compound & case & method & nearest-neighbour Si–In distance, charge state 0 [Å] & Δr(Si) from the lattice site, q = 0 [Å] & nearest-neighbour Si–In distance, charge state -1 [Å] & Δr(Si) from the lattice site, q = -1 [Å] & nearest-neighbour Si–In distance, charge state -2 [Å] & Δr(Si) from the lattice site, q = -2 [Å] \\
\hline
gamma-InSe & substitutional Si impurity at the Se site, substitutional site 3a, coordination number 3 with In ligands, mean bond length at the site 2.65 Å & DD-RSH-CAM & 2.54 & 0.19 & 2.55 & 0.13 & 2.57 & 0.48 \\